The reaction Ru(EtCp)2 → C14H17Ru* + H* (by C-H scission; Ru(EtCp)2 = bis(ethylcyclopentadienyl)ruthenium) at a full inhibitor layer of (dimethylamino)dimethyl(octyl)silane (bound by SiMe2(nOct)(NMe2) → SiC12H28N* + ½ H2; 1.9 per nm²), less one molecule per cell, on bare Ru(0001) (1.57 nm² cell) was studied in r2SCAN+rVV10 (remark: the reference layer relaxed to a lower form), where its Bader partial charge on the reacting Ru atom in the transition-state structure equals 0.07 e, its Bader partial charge on the reacting C atom in the transition-state structure equals -0.25 e and its Bader partial charge on the reacting H atom in the transition-state structure equals -0.03 e.